DFT results

DFT (r2SCAN) run on interstitial F at the Σ3 (111)[1-10] symmetric tilt grain boundary in diamond-cubic Si, most stable site, charge +1, one solute atom per 1.16 nm² (remark: no finite-size charge correction) finished: distance from the F solute to the nearest Si atom = 1.75 angstrom, q_Bader of the F solute = -0.98 e, site volume of the F solute from Voronoi tessellation = 20.5 Å^3
DFT (r2SCAN) run on amorphous GaZnO_x (Ga/Zn = 1/2), Zn atom (bonded to 4 O; 3.96 Å from the defect) at an O vacancy (charge 0; the missing O was bonded to 1 Ga and 3 Zn; nearest metals Zn at 1.4 Å, Ga at 1.7 Å, Zn at 2.5 Å, Zn at 2.7 Å and Zn at 2.8 Å) (remark: such values missed their lab check; a learned potential made the glass) finished: nuclear quadrupole coupling constant C_Q of ⁶⁷Zn = 21.6 MHz, electric field gradient asymmetry parameter = 0.68
hybrid DFT (HSE06) run on an O vacancy with added N near the interface of amorphous HfO2 on amorphous SiO2, 0.8 Å into the amorphous SiO2 from interface 1 (remark: one site in one model; not checked against measurements) finished: E_bind of N (isolated-atom reference, positive = stable against loss of the atom), same charge +1 with and without the atom = 4.24 eV, E_bind of N (isolated-atom reference, positive = stable against loss of the atom), same charge 0 with and without the atom = 5.00 eV, detachment energy of nitrogen as a free atom when the Fermi level lies at midgap of amorphous HfO2 = 6.06 eV, energy released on binding a free N atom, with the Fermi level at the conduction-band minimum of amorphous HfO2 = 8.83 eV
r²SCAN ΔSCF on r²SCAN+rVV10 geometries run on bare TiN (100) substrate, surface Ti atom (bonded to H and 5 N; 0.1 Å below the adsorbate-free surface's top heavy atom) beside reacted SiH3Cl (split into SiH3 (on N and Ti) and Cl (on Ti)), coverage 0.86 × 10¹⁴ cm⁻² (remark: its lab check passed, but had no case like this; other products may be lower) finished: Ti 2p3/2 chemical shift referenced to the substrate's own Ti 2p3/2 line = -0.04 eV, Ti 2p3/2 BE shift from the substrate line (initial-state part only) = -0.02 eV, screening component of the substrate-referenced titanium 2p3/2 binding-energy shift = -0.02 eV
LAK on r²SCAN geometries run on amorphous In-Ga-Zn-O (In:Ga:Zn = 2:3:1), Ga atom (with a share of the trapped electrons; neighbours O at 1.86, 1.87 and 1.93 Å; nearest metal Ga at 2.47 Å; 1.64 Å from the defect) at an O vacancy holding one H (charge -1; as H on metal; the missing O was bonded to 1 In, 2 Ga and 1 Zn; nearest metals Ga at 1.6 Å, Ga at 1.8 Å, Zn at 2.5 Å, In at 2.8 Å and Ga at 3.3 Å) (remark: such values missed their lab check; a learned potential made the glass; metals trap two of the electrons, and in HSE06 such forms are almost never as stable as charge +1) finished: ⁷¹Ga quadrupolar coupling constant C_Q = 28.1 MHz, electric field gradient asymmetry parameter = 0.15
r²SCAN+rVV10 run on fluorinated α-phase Al2O3(0001) with 10.2 F per square nanometre, reaction Al* + 3 F* + 2 Hdmae(g) → Al vacancy + AlF(dmae)2(g) + 2 HF(g) (dmae = 2-dimethylaminoethoxide) at a top Al atom (originally bonded to 3 F and 3 O), restructured surface, 1.37 nm² supercell (remark: this method missed its lab check on which materials etch; the surface has many rebuilt forms, and lower ones may exist) finished: overall reaction energy, normalised to the number of atoms removed = 3.72 eV
RPBE//r²SCAN+rVV10 run on initially bare Ta(110), after adsorbing 3.3 Cl per nm², removal of one surface atom as TaCl3(g), 0.92 nm² cell (remark: not checked against measurements; an upper bound) finished: E_removal (easiest site found, any ligands from the surface) = 7.37 eV
r²SCAN+rVV10 run on (001)-oriented polar orthorhombic ZrO2 (space group Pca2_1) between short-circuited (0001)-oriented hafnium electrodes, 8 cation planes thick, hcp Hf strained to fit the film, abrupt single-domain model, polarization counted from cubic fluorite, planes counted from the interface that the polarization points away from (remark: not checked against measurements) finished: local density of states at the Fermi energy in cation plane 7 = 0.079 per eV per cation, local density of states at the Fermi energy in cation plane 8 = 0.31 per eV per cation
LAK on r²SCAN geometries run on amorphous InZnO_x (In/Zn = 2/1), Zn atom (neighbours O at 1.93, 1.99 and 2.04 Å; H at 1.62 Å; nearest metal Zn at 2.81 Å; 1.62 Å from the defect) at an O vacancy holding one H (charge +1; as H on metal; the missing O was bonded to 2 In and 2 Zn; nearest metals Zn at 1.8 Å, Zn at 2.0 Å, In at 2.1 Å, In at 3.0 Å and In at 3.7 Å) (remark: such values missed their lab check; a learned potential made the glass; includes a lasting rearrangement of the glass) finished: nuclear quadrupole coupling constant C_Q of ⁶⁷Zn = 35.6 MHz, electric field gradient asymmetry parameter = 0.48
DFT (r2SCAN) run on Ta replacing Sc at the Σ3 (112) symmetric tilt boundary about [1-10] in Cu3Au-type Al3Sc, 1 solute atom per 1.64 nm² (remark: not checked against measurements; the host has moments that may be an artifact; the cut leaves faces that lie above the crystal's plain ones) finished: ΔW_sep per solute atom (Rice-Wang), as-cleaved solute site, negative for embrittlement = 1.11 eV, ΔW_sep (solute at its as-cleaved surface site) = 0.11 J/m^2, E(solute at its as-cleaved free-surface site) − E(solute substituted in bulk Al3Sc) = 0.42 eV
r²SCAN + Kubo-Greenwood on PBEsol geometries run on molybdenum (Mo) (space group Im-3m), Cl randomly substituted for Mo, defect-to-lattice-site ratio 6.0:100, frozen ions, orientationally averaged finished: ρ_res = 52.8 μΩ·cm, concentration-normalised residual resistivity of the defects = 8.8 μΩ cm per % of sites
PBE0-D3(BJ) on r²SCAN+rVV10 geometries run on a-SiOₓ (x = 1.75, Si40O70 model), reaction Si-O + H2 → Si-H + H-O of one molecule with one Si-O bond, minimum over the sampled bonds of this type (remark: the same calculation in r2SCAN+rVV10 missed its lab check on reaction energies; the glass is a bond-switching model) finished: energy of reaction from the separated gas molecule and glass, negative when energetically favored = 0.30 eV